{"formula": "CrB-type YGe", "sg": "Cmcm", "case": "(010) surface", "xc": "RPBE", "E_ad of O using RPBE [eV]": -1.40}
{"formula": "Zr3Ir2In3", "sg": "P-62m", "xc": "RPBE", "E_ad of O using RPBE [eV]": -1.97, "E_ad of N using RPBE [eV]": -1.03, "RPBE adsorption energy of N relative to that of O [eV]": 0.943}